First-principles data

PET-MAD-S 1.6 (machine-learned potential) run on Au2CuSn3 (C2/m, no. 12) finished: bulk modulus = 81 GPa
MACE-MPA-0 (machine-learned potential) run on CrP3TaW (P3m1, no. 156) finished: bulk modulus = 203 GPa
MACE-MPA-0 (machine-learned potential) run on CoFeNi2 (Pmm2, no. 25) finished: bulk modulus = 194 GPa
PET-OMat-S (machine-learned potential) run on As2B5N3 (Imm2, no. 44) finished: bulk modulus = 197 GPa